Computed values

DFT-r2SCAN gives the neutral La_Ga defect (5-fold site) in tetragonal La2Pt4ZnGa3 (space group P-4m2, #115) (30-atom cell, μi = μi(pure element)) a formation energy of 1.6 eV.

MACE-MPA-0 (machine-learned potential) predicts that a (10-11)-oriented surface of hexagonal ZrCo6Si6 (space group P6/mmm, #191) (7.3 Å thick) has a specific surface energy of 2.0 J/m2.

DFT-r2SCAN predicts that a (110)-oriented surface of tetragonal In3Te (space group P4/mmm, #123) (13.9 Å thick) has a density of states N(E) averaged over approximately EF ± 0.2 eV of 0.341 states/eV per atom.

DFT-PBEsol gives a (110)-oriented surface of cubic ScRhCuAl (space group F-43m, #216) (8.7 Å thick) a density of states N(E) averaged over approximately EF ± 0.2 eV of 0.614 states/eV per atom.